compound  space group  system  theory  ML force field W_adh for the interface with Ni(001) (MLFF-optimised structure, not re-optimised by DFT) [J/m²]  wetting ratio with Ni(001) from a machine-learned potential (structure relaxed with that potential, not with DFT)
hexagonal WC  P-6m2  partner: Ni(001), face: (0 0 1)  a learned potential, on a structure that it relaxed and DFT didn't  6.64  1.24